First-principles data

Within r2SCAN, Sr2CuAuP2 (P-6m2) is found to have a colour CIELAB (L*) of 73, a colour CIELAB (a*) of -1, a colour CIELAB (b*) of 1 and a colour CIELAB (C*) of 1.
Within r2SCAN, LaAu2Sn2 (P4/nmm) is found to have a colour CIELAB (L*) of 80, a colour CIELAB (a*) of 0.00, a colour CIELAB (b*) of 1 and a colour CIELAB (C*) of 1.
Ca3MgSn12 (P4/mmm) was studied in r2SCAN, where its colour CIELAB (L*) equals 94, its colour CIELAB (a*) equals -1, its colour CIELAB (b*) equals 3 and its colour CIELAB (C*) equals 4.
Within r2SCAN, Hf6CoSn2 (P-62m) is found to have a colour CIELAB (L*) of 76, a colour CIELAB (a*) of 0.00, a colour CIELAB (b*) of 5 and a colour CIELAB (C*) of 5.
Within r2SCAN, TiNiP (P2_1/m) is found to have a colour CIELAB (L*) of 77, a colour CIELAB (a*) of -1, a colour CIELAB (b*) of 2 and a colour CIELAB (C*) of 2.
Ag4Au4Sb (I4/mmm) was studied in r2SCAN, where its colour CIELAB (L*) equals 86, its colour CIELAB (a*) equals 2, its colour CIELAB (b*) equals 5 and its colour CIELAB (C*) equals 5.
Within r2SCAN, SrZrCu4Al2 (P-6m2) is found to have a colour CIELAB (L*) of 77, a colour CIELAB (a*) of -1, a colour CIELAB (b*) of 0.00 and a colour CIELAB (C*) of 1.
Within r2SCAN, CaAgSb (P-62m) is found to have a colour CIELAB (L*) of 75, a colour CIELAB (a*) of -5, a colour CIELAB (b*) of -2 and a colour CIELAB (C*) of 6.
Within r2SCAN, Y4AsS2 (C2/m) is found to have a colour CIELAB (L*) of 66, a colour CIELAB (a*) of 5, a colour CIELAB (b*) of 6 and a colour CIELAB (C*) of 8.
ordered ScHf2.5Zr2.5 (C2/m) was studied in r2SCAN, where its colour CIELAB (L*) equals 78, its colour CIELAB (a*) equals 2, its colour CIELAB (b*) equals 6 and its colour CIELAB (C*) equals 6.
FeCoNi2 (I4/mmm) was studied in r2SCAN, where its colour CIELAB (L*) equals 84, its colour CIELAB (a*) equals -1, its colour CIELAB (b*) equals 3 and its colour CIELAB (C*) equals 3.
LaCrFeP2 (I-4m2) was studied in r2SCAN, where its colour CIELAB (L*) equals 76, its colour CIELAB (a*) equals -1, its colour CIELAB (b*) equals 8 and its colour CIELAB (C*) equals 8.
Within r2SCAN, Y5Pd4Cu (P4/mmm) is found to have a colour CIELAB (L*) of 75, a colour CIELAB (a*) of 6, a colour CIELAB (b*) of 18 and a colour CIELAB (C*) of 19.
Within r2SCAN, Pd4Sn3 (I4/mmm) is found to have a colour CIELAB (L*) of 85, a colour CIELAB (a*) of -1, a colour CIELAB (b*) of 14 and a colour CIELAB (C*) of 14.
CaPdAl9 (P6_3/mmc) was studied in r2SCAN, where its colour CIELAB (L*) equals 86, its colour CIELAB (a*) equals 1, its colour CIELAB (b*) equals -3 and its colour CIELAB (C*) equals 3.
Ca2NiPd3Sn4 (P-4m2) was studied in r2SCAN, where its colour CIELAB (L*) equals 82, its colour CIELAB (a*) equals -1, its colour CIELAB (b*) equals 11 and its colour CIELAB (C*) equals 11.
Within r2SCAN, Ti4Ta2Mo (P-1) is found to have a colour CIELAB (L*) of 78, a colour CIELAB (a*) of 2, a colour CIELAB (b*) of 5 and a colour CIELAB (C*) of 5.
PrAgSb2 (P4/nmm) was studied in r2SCAN+rVV10, where its colour CIELAB (L*) equals 73, its colour CIELAB (a*) equals 1, its colour CIELAB (b*) equals 0.00 and its colour CIELAB (C*) equals 1.
Within r2SCAN, α-Ta is found to have a colour CIELAB (L*) of 68, a colour CIELAB (a*) of 15, a colour CIELAB (b*) of -3 and a colour CIELAB (C*) of 15.
Dy2Ni3B6 (Cmmm) was studied in r2SCAN, where its colour CIELAB (L*) equals 77, its colour CIELAB (a*) equals 4, its colour CIELAB (b*) equals 5 and its colour CIELAB (C*) equals 6.
Within r2SCAN, LaRuZn2 (Pnma) is found to have a colour CIELAB (L*) of 78, a colour CIELAB (a*) of -1, a colour CIELAB (b*) of 1 and a colour CIELAB (C*) of 1.
Within r2SCAN, Hf3Mn2Al (P4/mmm) is found to have a colour CIELAB (L*) of 80, a colour CIELAB (a*) of -4, a colour CIELAB (b*) of 0.00 and a colour CIELAB (C*) of 4.
Within r2SCAN, ScMg3Zn8 (R3m) is found to have a colour CIELAB (L*) of 87, a colour CIELAB (a*) of 0.00, a colour CIELAB (b*) of -2 and a colour CIELAB (C*) of 2.
Mg2Ir2B (Cmmm) was studied in r2SCAN, where its colour CIELAB (L*) equals 73, its colour CIELAB (a*) equals -1, its colour CIELAB (b*) equals 6 and its colour CIELAB (C*) equals 6.
Within r2SCAN, Mn2FeAl (P4mm) is found to have a colour CIELAB (L*) of 77, a colour CIELAB (a*) of 4, a colour CIELAB (b*) of -1 and a colour CIELAB (C*) of 5.
Zr6SnBi (Pm-3) was studied in r2SCAN, where its colour CIELAB (L*) equals 78, its colour CIELAB (a*) equals 3, its colour CIELAB (b*) equals 9 and its colour CIELAB (C*) equals 10.
Within r2SCAN, SrScGe (P4/nmm) is found to have a colour CIELAB (L*) of 72, a colour CIELAB (a*) of 0.00, a colour CIELAB (b*) of 4 and a colour CIELAB (C*) of 4.
Within r2SCAN, Rh2TaAl (I4/mmm) is found to have a colour CIELAB (L*) of 76, a colour CIELAB (a*) of -2, a colour CIELAB (b*) of -2 and a colour CIELAB (C*) of 2.
Sc2ZrNiAg2Al3 (Amm2) was studied in r2SCAN, where its colour CIELAB (L*) equals 76, its colour CIELAB (a*) equals 1, its colour CIELAB (b*) equals 0.00 and its colour CIELAB (C*) equals 1.
YRuGa2 (Pnma) was studied in r2SCAN, where its colour CIELAB (L*) equals 76, its colour CIELAB (a*) equals 0.00, its colour CIELAB (b*) equals 1 and its colour CIELAB (C*) equals 1.
Sc4FeGa12 (Im-3m) was studied in r2SCAN, where its colour CIELAB (L*) equals 80, its colour CIELAB (a*) equals 1, its colour CIELAB (b*) equals -1 and its colour CIELAB (C*) equals 1.
Ti6FeTe2 (P-62m) was studied in r2SCAN, where its colour CIELAB (L*) equals 77, its colour CIELAB (a*) equals 3, its colour CIELAB (b*) equals -1 and its colour CIELAB (C*) equals 3.